Calculated properties

At the PW91 level, ordered Sn₀.₂Si₀.₈C in R3m, no. 160 (remark: doubtful: it includes the strain energy of another functional's geometry) shows a formation enthalpy of 0.04 eV/atom.

According to SevenNet-0 (machine-learned potential), InBaO₂I in Cmcm, no. 63 has a formation enthalpy of -1.90 eV/atom.

At the PBEsol level, AlInZn₃O₆ in R3m, no. 160 shows a formation enthalpy of -1.90 eV/atom.

At the revPBE level, Ti₂GeO₆ in C222, no. 21 shows a formation enthalpy of -2.46 eV/atom.

At the MACE-MPA-0 (machine-learned potential) level, Sn₂ZrSiO₈ in C2/m, no. 12 shows a formation enthalpy of -2.39 eV/atom.

According to SCAN, ordered TaZr₀.₅Ti₀.₅O₄ in Pmm2, no. 25 (remark: doubtful: it includes the strain energy of another functional's geometry) has a formation enthalpy of -3.08 eV/atom.

At the PBE level, Al₂InPAs₂ in Imm2, no. 44 shows a formation enthalpy of -0.43 eV/atom.

According to r²SCAN, Al₂PBi in R3m, no. 160 has a formation enthalpy of -0.24 eV/atom.